Computed values

Compound  Symmetry  Method  Volume [Å³ per atom]
ZrNiSb  P63mc  PET-OMat-S (machine-learned potential)  18.4
AgZn2GaTe4  I-42m  MACE-MPA-0 (machine-learned potential)  30.8